Computed values

Ti4Pb4SrBa7O24 in P-43m by r2SCAN, for its lowest face => surface formation energy per unit area 0.96 J/m²